DFT-r2SCAN predicts that NaZr2PTe2 (R-3m) has a ΔEf of -1.33 eV atom⁻¹. DFT-r2SCAN predicts that Zn3Sn3SbP5 (Cm) has a ΔEf of -0.16 eV atom⁻¹. PET-OMat-S (machine-learned potential) gives LaCuAl3 (I4mm) a ΔEf of -0.49 eV atom⁻¹. PET-OMat-S (machine-learned potential) predicts that ScAl5N6 (P-4m2) has a ΔEf of -1.44 eV atom⁻¹. DFT-r2SCAN gives MgLu2SiO6 (I4/m) a ΔEf of -3.33 eV atom⁻¹. PET-OMat-S (machine-learned potential) gives MoGeSi (P4/mmm) a ΔEf of -0.27 eV atom⁻¹. MACE-MPA-0 (machine-learned potential) gives Ti2Pt2Ag2InAl (P-4m2) a ΔEf of -0.49 eV atom⁻¹. SevenNet-l3i5 (machine-learned potential) predicts that ordered Sn3.5Si2.5C (R3m) (remark: doubtful: it relaxed to a cell whose proportions differ from the given one's by over 8%) has a ΔEf of 0.45 eV atom⁻¹. SevenNet-0 (machine-learned potential) predicts that Al7As4Sb3 (R3m) has a ΔEf of -0.34 eV atom⁻¹. DFT (LDA) predicts that Ge3BiGaTe6 (R3m) has a ΔEf of -0.11 eV atom⁻¹. DFT (LDA) gives TaRh2 (P63/mmc) (remark: doubtful: it includes the strain energy of another functional's geometry) a ΔEf of -0.49 eV atom⁻¹. Experiment gives FeSi2 (Cmce) a formation enthalpy of -81.17 kJ/mol, or -0.28042 eV/atom. DFT-HSE06 predicts that iron disilicide (FeSi2) (P42/mnm) has a ΔEf of 0.18 eV atom⁻¹. vdW-DF2 predicts that Sc3OsRuAu (I4/mmm) (remark: doubtful: it includes the strain energy of another functional's geometry) has a ΔEf of -0.72 eV atom⁻¹. DFT-HSE06 predicts that V5In (Cmmm) (remark: doubtful: it includes the strain energy of another functional's geometry) has a ΔEf of -0.01 eV atom⁻¹. DFT (LDA) gives In2Ga3P2As3 (Imm2) (remark: doubtful: it includes the strain energy of another functional's geometry) a ΔEf of -0.26 eV atom⁻¹. r2SCAN+D3(BJ) predicts that Al4GeO8 (C2/m) (remark: doubtful: it includes the strain energy of another functional's geometry) has a ΔEf of -2.99 eV atom⁻¹. In experiments on WB (tetragonal, I41/amd), the formation enthalpy is -66.1 kJ/mol, or -0.343 eV/atom (298 K). RPA@r2SCAN predicts that β-tungsten monoboride (remark: doubtful: it includes the strain energy of another functional's geometry) has a ΔEf of -0.35 eV atom⁻¹. DFT-PBEsol predicts that copper germanide (Cu3Ge) (Pm-3m) has a ΔEf of -0.02 eV atom⁻¹. PET-MAD-S 1.6 (machine-learned potential) predicts that Nb3RuCN2 (Imm2) has a ΔEf of -0.69 eV atom⁻¹. optPBE-vdW gives TiZrAg (I4mm) a ΔEf of -0.07 eV atom⁻¹. vdW-DF-cx gives La6BiAsO12 (R-3) (remark: doubtful: it includes the strain energy of another functional's geometry) a ΔEf of -2.98 eV atom⁻¹. DFT-r2SCAN predicts that Mg3HgS2Se2 (R3m) has a ΔEf of -1.20 eV atom⁻¹. optB88-vdW predicts that Ca2SeH2 (P-3m1) has a ΔEf of -1.34 eV atom⁻¹. r2SCAN+SOC predicts that HfPdIn (P63/mmc) has a ΔEf of -0.55 eV atom⁻¹. DFT-HSE06 predicts that Mn6InGaC2 (Fm-3m) has a ΔEf of -0.03 eV atom⁻¹. GAM gives Hf2GaN (P63/mmc) a ΔEf of -0.81 eV atom⁻¹. DFT-r2SCAN gives SrCaWMoO8 (I-4) a ΔEf of -2.82 eV atom⁻¹. SOGGA gives ErSeF (P4/nmm) (remark: doubtful: it includes the strain energy of another functional's geometry) a ΔEf of -2.71 eV atom⁻¹. DFT-HSE06 predicts that V2NbMoSi4 (Pmm2) has a ΔEf of -0.33 eV atom⁻¹. SevenNet-l3i5 (machine-learned potential) gives SrSiN2 (I-42d) a ΔEf of -1.18 eV atom⁻¹. PET-OMAD-S (machine-learned potential) gives Cu2TlGaSe4 (I-4) a ΔEf of -0.32 eV atom⁻¹. SCAN gives ZrInSb2 (Amm2) (remark: doubtful: it includes the strain energy of another functional's geometry) a ΔEf of -0.42 eV atom⁻¹.